{"compound": "reaction MoH2(EtCp)2* → MoH2(cyclo[C(CH2CH2)CHCHCHCH])(EtCp)* + H* on Mo(110) precovered with 9.1 CO per nm²", "system": "simulation cell of 1.75 nm² in the surface plane", "method": "harmonic transition-state theory on optB88-vdW//rev-vdW-DF2", "remark": "the same calculation in rev-vdW-DF2 missed its lab check on clean surfaces' barriers; an adsorbate's ring lies on the surface, and has nearly left its metal; an adsorbed state may be short-lived; the barrier may be far too high, as the path may not begin at the reactant's lowest pose; may be too fast, as any rise to the separated fragments isn't counted", "log10 k_fwd (s⁻¹) at 200 °C": -14.5, "log10 k_fwd (s⁻¹) at 300 °C": -9.8, "log10 k_fwd (s⁻¹) at 400 °C": -6.6}
{"compound": "the reaction CoCp(CO)* → Co(CO)* + (Cp)* on Co/Si-terminated CoSi2(110)", "method": "harmonic transition-state theory on r2SCAN+rVV10//rev-vdW-DF2", "remark": "the same calculation in rev-vdW-DF2 missed its lab check on barriers; the path may rise further; only an estimate, as no saddle converged", "log10 k_fwd (s⁻¹) at 200 °C": -5.7, "log10 k_fwd (s⁻¹) at 300 °C": -2.4, "log10 k_fwd (s⁻¹) at 400 °C": 0.0, "log10 of the reverse rate constant in s⁻¹ at 300 °C, per site at unit coverages": -9.0}
{"compound": "reaction Rh(cod)(Cp)* + O* → Rh(cyclo[CCHCHCHCH])(cod)* + OH* on Rh(100)", "system": "cod: 1,5-cyclooctadiene", "method": "harmonic transition-state theory on RPBE//rev-vdW-DF2", "log10 of the forward rate constant in site⁻¹ s⁻¹ at 200 °C and unit coverages": 3.9, "log10 of the forward rate constant in site⁻¹ s⁻¹ at 300 °C and unit coverages": 5.3, "log10 of the forward rate constant in site⁻¹ s⁻¹ at 400 °C and unit coverages": 6.4}
{"compound": "Ir(acac)3* → Ir(CH3C(O)CC(CH3)O)(acac)2* + H* (acac = acetylacetonate) on Ir(211) with a preadsorbed H layer of 5.5 per nm²", "system": "1.82 nm² cell, acac: acetylacetonate", "method": "harmonic transition-state theory on r2SCAN+rVV10//rev-vdW-DF2", "remark": "the same calculation in rev-vdW-DF2 missed its lab check on clean surfaces' barriers; may be too fast, as any rise to the separated fragments isn't counted", "log10 k_fwd (s⁻¹) at 200 °C": 4.5, "log10 k_fwd (s⁻¹) at 300 °C": 6.0, "log10 k_fwd (s⁻¹) at 400 °C": 7.2}
{"compound": "detachment of the CCHCHCHCH ring from Ru(cyclo[CCHCHCHCH])* on Ru(0001), with both the ring and Ru remaining adsorbed", "method": "harmonic transition-state theory on RPBE//rev-vdW-DF2", "remark": "an adsorbate's ring lies on the surface, and has nearly left its metal", "log10 k_fwd (s⁻¹) at 200 °C": 5.0, "log10 k_fwd (s⁻¹) at 300 °C": 6.5, "log10 k_fwd (s⁻¹) at 400 °C": 7.5}
{"compound": "reaction NiCp(NO)* → Ni(cyclo[CCHCHCHCH])(NO)* + H* on Ni/Si-terminated NiSi(111) precovered with 4.3 I per nm²", "system": "simulation cell of 1.16 nm² in the surface plane", "method": "harmonic transition-state theory on RPBE//rev-vdW-DF2", "remark": "the layer rearranges into a higher form than its reference, and a lower one may exist; the barrier may be too high, as the path starts above the reactants' lowest state; may be too fast, as any rise to the separated fragments isn't counted", "log10 k_fwd (s⁻¹) at 200 °C": -9.7, "log10 k_fwd (s⁻¹) at 300 °C": -5.8, "log10 k_fwd (s⁻¹) at 400 °C": -3.0}